Relaxed structures from a DFT study of W on Si's site at the 90° Shockley partial in Si (Fd-3m)

They can include metastable forms and reference structures, such as a clean host or a free molecule. Learned potentials proposed many of the starting structures, and made any amorphous part.

The defect in the dipole's cell (Si575W, charge +1), relaxed in r2SCAN:
576
Lattice="18.8433 -18.9121 -0.0004 21.0148 18.9121 -0.0003 0 0 15.3992" pbc="T T T"
Si 16.458 -12.981 0.039
Si 23.08 -12.991 0.047
Si 18.673 -12.197 0.036
Si 25.255 -12.158 0.042
Si 11.933 -9.839 0.026
Si 18.64 -9.836 -0.002
Si 7.473 -6.649 0.047
Si 9.705 -5.783 0.044
Si 30.74 3.398 0.039
Si 30.725 5.81 0.029
Si 32.954 6.676 0.038
Si 26.259 9.055 0.004
Si 21.787 9.851 -0.001
Si 28.494 9.866 0.026
Si 15.165 12.172 0.03
Si 21.752 12.213 0.035
Si 17.341 13 0.032
Si 23.967 13.001 0.046
Si 21.001 -16.15 0.095
Si 16.561 -15.342 0.074
Si 9.694 -3.368 0.067
Si 31.828 -2.92 0.076
Si 5.064 -2.747 0.104
Si 35.367 2.767 0.076
Si 8.646 2.895 0.13
Si 4.338 3.567 0.1
Si 17.239 15.353 0.079
Si 23.866 15.361 0.086
Si 19.417 16.162 0.085
Si 37.956 -0.389 0.153
Si 2.472 0.403 0.181
Si 35.711 0.412 0.189
Si 4.73 -0.392 0.255
Si 31.456 -0.634 0.358
Si 9.086 0.617 0.533
Si 29.268 -0.581 1.34
Si 11.357 0.626 1.426
Si 15.753 -0.395 1.697
Si 26.447 -3.569 1.826
Si 13.152 -3.47 1.826
Si 19.92 -3.534 1.842
Si 15.453 -2.739 1.825
Si 22.162 -2.731 1.844
Si 22.5 -0.387 1.805
Si 18.018 0.395 1.764
Si 24.811 0.377 1.801
Si 18.295 2.745 1.822
Si 25.005 2.733 1.849
Si 11.775 2.908 1.787
Si 20.532 3.548 1.837
Si 13.991 3.595 1.806
Si 14.053 5.934 1.848
Si 15.298 -9.828 1.925
Si 21.948 -9.841 1.923
Si 28.518 -9.798 1.874
Si 17.53 -9.048 1.918
Si 24.145 -9.033 1.915
Si 30.73 -6.776 1.876
Si 17.566 -6.684 1.88
Si 24.172 -6.686 1.879
Si 19.8 -5.895 1.876
Si 26.378 -5.912 1.857
Si 13.087 -5.849 1.879
Si 28.646 -2.828 1.87
Si 27.301 3.457 1.852
Si 20.637 5.909 1.872
Si 27.353 5.853 1.892
Si 29.602 6.644 1.943
Si 16.259 6.705 1.868
Si 22.87 6.698 1.882
Si 9.685 6.798 1.866
Si 29.611 9.046 1.949
Si 16.28 9.05 1.907
Si 22.901 9.063 1.919
Si 11.9 9.817 1.874
Si 25.132 9.849 1.93
Si 18.477 9.854 1.916
Si 17.687 -16.139 2.011
Si 19.888 -15.349 2.013
Si 13.099 -13.002 1.966
Si 19.783 -12.991 1.969
Si 15.324 -12.199 1.958
Si 21.983 -12.197 1.965
Si 10.817 -9.016 1.952
Si 10.828 -6.613 1.957
Si 32.912 -5.973 1.961
Si 6.318 -5.883 1.978
Si 32.846 -3.642 2.027
Si 6.242 -3.511 2.017
Si 34.984 -2.76 2.01
Si 8.465 -2.647 2.028
Si 31.982 2.672 1.976
Si 5.435 2.768 2.036
Si 34.194 3.538 1.988
Si 7.566 3.658 2.043
Si 7.506 5.99 1.973
Si 18.437 12.21 1.955
Si 25.106 12.221 1.964
Si 20.636 13.004 1.964
Si 20.527 15.362 2.007
Si 22.727 16.154 2.018
Si 1.399 -0.398 2.1
Si 34.66 -0.406 2.129
Si 39.003 0.411 2.089
Si 32.404 0.333 2.238
Si 5.799 0.42 2.205
Si 8.081 -0.312 2.393
Si 12.378 -0.304 3.42
W 28.536 0.321 3.49
Si 14.673 0.405 3.595
Si 12.027 -2.645 3.742
Si 19.099 -0.398 3.693
Si 26.047 -0.443 3.676
Si 21.36 0.405 3.699
Si 15.002 2.749 3.723
Si 17.224 3.539 3.748
Si 10.773 3.756 3.737
Si 18.637 -9.84 3.848
Si 25.223 -9.827 3.845
Si 14.176 -9.035 3.846
Si 20.853 -9.049 3.843
Si 27.42 -9.049 3.801
Si 14.203 -6.657 3.808
Si 20.889 -6.688 3.806
Si 27.418 -6.728 3.788
Si 29.634 -6.044 3.793
Si 16.457 -5.896 3.799
Si 23.106 -5.888 3.802
Si 29.64 -3.736 3.784
Si 16.559 -3.534 3.755
Si 23.224 -3.531 3.773
Si 18.821 -2.748 3.757
Si 25.452 -2.744 3.76
Si 28.485 2.743 3.826
Si 21.623 2.758 3.758
Si 23.886 3.543 3.763
Si 17.327 5.897 3.788
Si 23.978 5.908 3.803
Si 10.778 6.061 3.778
Si 12.998 6.739 3.776
Si 19.542 6.699 3.799
Si 26.23 6.677 3.812
Si 12.999 9.059 3.797
Si 19.572 9.059 3.836
Si 26.259 9.06 3.849
Si 15.195 9.839 3.836
Si 21.787 9.851 3.846
Si 21.001 -16.152 3.946
Si 16.546 -15.349 3.928
Si 16.45 -12.987 3.89
Si 23.079 -12.993 3.896
Si 18.667 -12.202 3.887
Si 25.254 -12.161 3.891
Si 11.939 -9.826 3.876
Si 7.476 -6.65 3.898
Si 9.707 -5.783 3.894
Si 9.696 -3.369 3.917
Si 31.726 -2.789 3.91
Si 35.346 2.76 3.934
Si 30.803 3.451 3.883
Si 30.743 5.85 3.874
Si 32.969 6.694 3.887
Si 28.496 9.863 3.877
Si 15.159 12.174 3.879
Si 21.752 12.213 3.884
Si 17.335 13.004 3.883
Si 23.968 13 3.894
Si 17.23 15.358 3.93
Si 23.866 15.36 3.935
Si 19.41 16.163 3.938
Si 5.064 -2.747 3.954
Si 31.006 -0.506 4.006
Si 37.925 -0.391 4.02
Si 2.472 0.402 4.033
Si 8.647 2.894 3.98
Si 4.338 3.565 3.95
Si 4.731 -0.393 4.106
Si 35.66 0.401 4.064
Si 9.09 0.617 4.383
Si 11.361 0.627 5.275
Si 15.752 -0.394 5.545
Si 24.73 0.374 5.531
Si 28.638 -0.713 5.558
Si 22.447 -0.386 5.61
Si 18.016 0.395 5.609
Si 11.777 2.909 5.636
Si 28.517 -9.801 5.722
Si 30.73 -6.794 5.72
Si 17.56 -6.69 5.729
Si 24.153 -6.708 5.735
Si 26.36 -5.953 5.721
Si 19.793 -5.9 5.724
Si 13.087 -5.849 5.729
Si 26.417 -3.619 5.702
Si 13.152 -3.47 5.675
Si 19.906 -3.539 5.687
Si 15.454 -2.739 5.673
Si 22.142 -2.734 5.683
Si 18.293 2.745 5.669
Si 24.988 2.731 5.676
Si 20.529 3.548 5.682
Si 27.268 3.518 5.717
Si 13.993 3.594 5.655
Si 14.054 5.933 5.696
Si 20.636 5.909 5.72
Si 27.338 5.892 5.745
Si 16.26 6.704 5.716
Si 22.868 6.7 5.729
Si 9.685 6.795 5.715
Si 11.903 9.803 5.721
Si 13.081 -13.018 5.82
Si 19.779 -12.996 5.818
Si 15.31 -12.211 5.81
Si 21.978 -12.205 5.815
Si 21.94 -9.85 5.773
Si 15.291 -9.837 5.776
Si 17.523 -9.055 5.768
Si 24.137 -9.05 5.768
Si 10.817 -9.016 5.804
Si 10.829 -6.613 5.808
Si 6.319 -5.884 5.828
Si 32.892 -5.943 5.788
Si 32.81 -3.597 5.827
Si 28.66 -3.019 5.761
Si 31.929 2.657 5.846
Si 34.161 3.517 5.848
Si 7.505 5.988 5.822
Si 29.602 6.641 5.799
Si 16.279 9.049 5.754
Si 29.612 9.044 5.804
Si 22.9 9.065 5.767
Si 25.131 9.85 5.777
Si 18.476 9.855 5.764
Si 18.435 12.211 5.802
Si 25.106 12.221 5.812
Si 20.635 13.003 5.812
Si 17.684 -16.142 5.859
Si 19.885 -15.352 5.862
Si 6.244 -3.512 5.866
Si 34.957 -2.751 5.85
Si 8.466 -2.648 5.877
Si 1.397 -0.401 5.949
Si 34.466 -0.422 5.942
Si 39 0.408 5.936
Si 5.436 2.766 5.886
Si 7.567 3.657 5.893
Si 20.525 15.361 5.854
Si 22.725 16.152 5.866
Si 32.09 0.272 5.996
Si 5.803 0.42 6.054
Si 8.084 -0.312 6.242
Si 12.379 -0.304 7.27
Si 14.674 0.406 7.446
Si 19.095 -0.398 7.54
Si 25.61 -0.408 7.535
Si 21.355 0.407 7.543
Si 27.833 0.352 7.481
Si 27.419 -6.751 7.648
Si 16.452 -5.901 7.648
Si 16.555 -3.537 7.605
Si 23.183 -3.544 7.62
Si 25.4 -2.762 7.613
Si 18.818 -2.75 7.607
Si 12.027 -2.644 7.592
Si 15.002 2.75 7.573
Si 28.368 2.674 7.627
Si 21.617 2.759 7.605
Si 17.225 3.537 7.597
Si 23.88 3.543 7.605
Si 10.775 3.756 7.587
Si 17.327 5.895 7.636
Si 23.975 5.91 7.649
Si 10.78 6.06 7.628
Si 13 6.736 7.627
Si 19.541 6.698 7.648
Si 13.001 9.056 7.649
Si 16.445 -12.992 7.739
Si 23.077 -12.997 7.746
Si 18.662 -12.207 7.736
Si 25.252 -12.168 7.742
Si 11.927 -9.846 7.727
Si 18.631 -9.846 7.699
Si 25.22 -9.835 7.697
Si 20.846 -9.056 7.693
Si 27.419 -9.067 7.655
Si 14.166 -9.047 7.696
Si 14.198 -6.665 7.658
Si 20.875 -6.697 7.657
Si 7.476 -6.649 7.748
Si 29.648 -6.112 7.66
Si 23.087 -5.899 7.653
Si 9.707 -5.782 7.745
Si 29.671 -3.822 7.688
Si 30.714 3.379 7.748
Si 30.709 5.799 7.737
Si 26.222 6.694 7.672
Si 32.942 6.665 7.74
Si 19.571 9.059 7.684
Si 26.254 9.072 7.703
Si 15.192 9.848 7.675
Si 21.787 9.851 7.695
Si 28.495 9.865 7.728
Si 15.151 12.189 7.708
Si 21.752 12.212 7.731
Si 17.331 13.008 7.727
Si 23.968 12.999 7.742
Si 21.001 -16.154 7.794
Si 16.541 -15.354 7.774
Si 9.697 -3.368 7.767
Si 31.768 -2.879 7.805
Si 5.066 -2.748 7.802
Si 37.877 -0.395 7.835
Si 35.338 2.755 7.777
Si 8.649 2.894 7.83
Si 4.337 3.563 7.8
Si 17.221 15.363 7.769
Si 23.867 15.36 7.782
Si 19.401 16.164 7.777
Si 2.475 0.401 7.877
Si 35.585 0.388 7.856
Si 4.734 -0.394 7.953
Si 31.249 -0.602 8.117
Si 9.092 0.617 8.234
Si 11.364 0.627 9.126
Si 29.037 -0.64 9.168
Si 15.753 -0.394 9.396
Si 26.419 -3.604 9.537
Si 13.152 -3.471 9.525
Si 19.894 -3.543 9.542
Si 28.63 -2.919 9.537
Si 15.453 -2.74 9.524
Si 22.126 -2.739 9.542
Si 22.369 -0.385 9.497
Si 18.017 0.395 9.462
Si 24.603 0.418 9.475
Si 18.292 2.745 9.52
Si 24.96 2.759 9.542
Si 11.778 2.909 9.486
Si 20.528 3.549 9.534
Si 13.994 3.595 9.507
Si 14.055 5.934 9.549
Si 15.29 -9.837 9.626
Si 21.941 -9.849 9.623
Si 28.52 -9.808 9.578
Si 17.522 -9.055 9.618
Si 24.137 -9.047 9.617
Si 30.746 -6.817 9.591
Si 17.555 -6.691 9.58
Si 24.157 -6.703 9.581
Si 13.086 -5.851 9.579
Si 19.787 -5.903 9.577
Si 26.363 -5.94 9.564
Si 27.257 3.506 9.553
Si 20.634 5.909 9.57
Si 27.332 5.882 9.593
Si 16.26 6.704 9.562
Si 22.866 6.699 9.579
Si 9.686 6.79 9.567
Si 16.279 9.051 9.594
Si 22.899 9.064 9.616
Si 11.909 9.785 9.583
Si 18.477 9.854 9.611
Si 25.127 9.856 9.631
Si 18.435 12.211 9.646
Si 17.683 -16.143 9.704
Si 19.884 -15.353 9.709
Si 13.086 -13.013 9.668
Si 19.778 -12.996 9.667
Si 15.313 -12.208 9.659
Si 21.978 -12.204 9.664
Si 10.814 -9.02 9.653
Si 10.828 -6.615 9.658
Si 32.915 -5.98 9.652
Si 6.318 -5.883 9.678
Si 32.857 -3.647 9.711
Si 6.243 -3.511 9.716
Si 34.985 -2.757 9.713
Si 8.466 -2.647 9.727
Si 31.949 2.664 9.698
Si 5.436 2.766 9.735
Si 34.172 3.526 9.694
Si 7.567 3.655 9.743
Si 7.506 5.986 9.674
Si 29.593 6.638 9.652
Si 29.609 9.042 9.654
Si 25.104 12.225 9.664
Si 20.635 13.004 9.658
Si 20.524 15.362 9.696
Si 22.725 16.152 9.71
Si 1.385 -0.402 9.781
Si 34.588 -0.412 9.844
Si 38.98 0.405 9.755
Si 5.803 0.419 9.902
Si 32.301 0.316 9.979
Si 8.084 -0.312 10.091
Si 12.382 -0.304 11.123
Si 28.043 0.318 11.149
Si 25.75 -0.396 11.328
Si 14.68 0.405 11.3
Si 12.028 -2.645 11.443
Si 19.074 -0.398 11.408
Si 21.32 0.412 11.428
Si 15.004 2.749 11.425
Si 28.398 2.663 11.45
Si 17.226 3.539 11.449
Si 10.774 3.754 11.438
Si 18.636 -9.84 11.548
Si 25.223 -9.829 11.546
Si 27.421 -9.056 11.503
Si 14.168 -9.045 11.546
Si 20.851 -9.049 11.542
Si 14.197 -6.664 11.509
Si 20.883 -6.689 11.506
Si 27.423 -6.737 11.491
Si 29.642 -6.058 11.491
Si 16.451 -5.9 11.5
Si 23.097 -5.889 11.501
Si 29.651 -3.754 11.477
Si 16.552 -3.537 11.458
Si 23.202 -3.531 11.468
Si 18.812 -2.75 11.464
Si 25.423 -2.741 11.45
Si 21.607 2.763 11.464
Si 23.866 3.555 11.473
Si 17.327 5.898 11.487
Si 23.97 5.917 11.506
Si 10.78 6.057 11.481
Si 13 6.733 11.483
Si 19.543 6.697 11.5
Si 26.221 6.691 11.52
Si 13.004 9.052 11.511
Si 19.571 9.058 11.534
Si 15.202 9.827 11.529
Si 21.786 9.849 11.546
Si 21.001 -16.153 11.641
Si 16.553 -15.345 11.623
Si 16.453 -12.985 11.588
Si 23.079 -12.995 11.595
Si 18.669 -12.201 11.586
Si 25.254 -12.163 11.591
Si 11.929 -9.843 11.576
Si 7.475 -6.649 11.598
Si 9.706 -5.783 11.594
Si 9.697 -3.368 11.617
Si 31.782 -2.891 11.649
Si 35.355 2.764 11.628
Si 30.729 3.389 11.594
Si 4.337 3.564 11.648
Si 30.717 5.805 11.584
Si 32.948 6.671 11.589
Si 26.253 9.069 11.553
Si 28.494 9.866 11.578
Si 15.173 12.158 11.565
Si 21.75 12.212 11.581
Si 17.344 12.999 11.58
Si 23.966 13 11.594
Si 17.246 15.353 11.625
Si 23.864 15.361 11.632
Si 19.422 16.162 11.631
Si 5.063 -2.747 11.651
Si 37.942 -0.392 11.699
Si 2.465 0.4 11.717
Si 35.69 0.408 11.733
Si 8.647 2.893 11.681
Si 4.726 -0.393 11.797
Si 31.332 -0.608 11.992
Si 9.09 0.616 12.084
Si 29.09 -0.609 12.981
Si 11.361 0.625 12.976
Si 15.753 -0.395 13.256
Si 22.434 -0.384 13.331
Si 18.017 0.396 13.331
Si 24.701 0.404 13.289
Si 11.778 2.907 13.337
Si 28.519 -9.801 13.425
Si 30.732 -6.774 13.433
Si 17.561 -6.687 13.43
Si 24.167 -6.691 13.429
Si 13.086 -5.85 13.429
Si 19.794 -5.898 13.426
Si 26.373 -5.92 13.409
Si 26.445 -3.58 13.378
Si 13.152 -3.47 13.377
Si 19.906 -3.537 13.391
Si 28.66 -2.884 13.376
Si 15.453 -2.74 13.378
Si 22.142 -2.733 13.389
Si 18.291 2.747 13.376
Si 24.983 2.752 13.384
Si 20.528 3.548 13.395
Si 27.28 3.493 13.384
Si 13.993 3.592 13.358
Si 14.056 5.93 13.402
Si 20.635 5.909 13.425
Si 27.341 5.872 13.432
Si 16.261 6.703 13.418
Si 22.868 6.698 13.439
Si 9.686 6.795 13.416
Si 11.9 9.817 13.43
Si 13.094 -13.006 13.517
Si 19.784 -12.991 13.517
Si 15.32 -12.202 13.508
Si 21.983 -12.198 13.514
Si 15.295 -9.832 13.475
Si 21.947 -9.842 13.472
Si 17.527 -9.051 13.468
Si 10.815 -9.018 13.503
Si 24.144 -9.037 13.465
Si 10.828 -6.614 13.507
Si 32.925 -6 13.494
Si 6.316 -5.882 13.527
Si 32.878 -3.678 13.542
Si 31.967 2.672 13.545
Si 34.186 3.535 13.543
Si 7.505 5.989 13.523
Si 29.598 6.64 13.498
Si 16.282 9.048 13.456
Si 29.61 9.043 13.502
Si 22.899 9.064 13.47
Si 25.13 9.85 13.484
Si 18.479 9.852 13.464
Si 18.44 12.207 13.502
Si 25.104 12.222 13.516
Si 20.639 13.002 13.512
Si 17.693 -16.138 13.555
Si 19.892 -15.348 13.559
Si 6.241 -3.51 13.565
Si 34.997 -2.76 13.555
Si 8.464 -2.647 13.577
Si 1.407 -0.398 13.641
Si 39.017 0.413 13.621
Si 5.434 2.767 13.585
Si 7.565 3.657 13.592
Si 20.531 15.36 13.553
Si 22.729 16.153 13.565
Si 34.652 -0.407 13.681
Si 32.391 0.333 13.811
Si 5.795 0.419 13.75
Si 8.078 -0.312 13.94
Si 12.375 -0.305 14.972
Si 28.087 0.334 14.973
Si 25.798 -0.387 15.19
Si 14.669 0.404 15.15
Si 27.428 -6.725 15.337
Si 29.637 -6.017 15.348
Si 16.457 -5.897 15.35
Si 23.105 -5.881 15.349
Si 29.661 -3.7 15.343
Si 16.561 -3.534 15.308
Si 23.217 -3.523 15.315
Si 18.826 -2.747 15.314
Si 25.44 -2.729 15.293
Si 12.025 -2.645 15.293
Si 19.118 -0.397 15.259
Si 21.391 0.402 15.281
Si 15.001 2.747 15.276
Si 28.413 2.672 15.295
Si 21.629 2.757 15.314
Si 17.223 3.539 15.301
Si 23.893 3.534 15.327
Si 10.773 3.756 15.287
Si 17.326 5.897 15.34
Si 10.779 6.06 15.329
Si 12.998 6.741 15.328
Si 25.226 -9.823 15.395
Si 14.172 -9.041 15.396
Si 20.855 -9.045 15.392
Si 27.424 -9.046 15.351
Si 14.201 -6.66 15.358
Si 20.89 -6.685 15.355
Si 23.981 5.902 15.358
Si 19.541 6.699 15.352
Si 26.234 6.67 15.37
Si 12.999 9.063 15.352
Si 19.572 9.059 15.387
Si 15.198 9.837 15.385
